Calculated properties

When an O atom (bonded to 1 In, 1 Ga and 2 Zn at 1.93 to 2.24 Å) in InGaZnO4 (amorphous) (pristine, quenched model 6) is calculated with HSE06 on r²SCAN geometries (remark: such values missed their lab check; a learned potential made the glass), the C_Q(¹⁷O) is -1.15 MHz.

When an O atom (bonded to 1 Ga and 3 Zn at 1.89 to 2.13 Å) in amorphous indium gallium zinc oxide with an atomic ratio of In:Ga:Zn = 1:3:6 (pristine, quenched model 2) is calculated with DFT-r2SCAN (remark: such values missed their lab check; a learned potential made the glass), the C_Q(¹⁷O) is 2.20 MHz and the electric field gradient asymmetry parameter is 0.40.

We ran HSE06 on r²SCAN geometries on an O atom (bonded to 3 In; to 4 In without the defect; 2.78 Å from the defect) at an O vacancy holding one H (charge +1; as H on metal; the missing O was bonded to 2 In and 2 Zn; nearest metals Zn at 1.8 Å, Zn at 2.3 Å, In at 2.5 Å, In at 2.6 Å and Zn at 2.8 Å) in amorphous In-Zn mixed oxide with a molar In-to-Zn ratio of 1:3 (remark: such values missed their lab check; a learned potential made the glass) and found that its C_Q(¹⁷O) is 4.50 MHz.

When an O atom (bonded to 3 In and 1 Ga; to 2 In and 1 Ga without the defect; 3.86 Å from the defect) at interstitial H (charge -1; as a hydroxyl; nearest metals Ga at 2.5 Å, In at 2.6 Å, In at 2.9 Å, Ga at 3.0 Å and In at 3.1 Å) in amorphous In-Ga mixed oxide with a molar In-to-Ga ratio of 3:1 is calculated with HSE06 on r²SCAN geometries (remark: such values missed their lab check; a learned potential made the glass; metals trap two of the electrons, and in HSE06 such forms are almost never as stable as charge +1; the sign means little, as η is near 1), the C_Q(¹⁷O) is -3.57 MHz.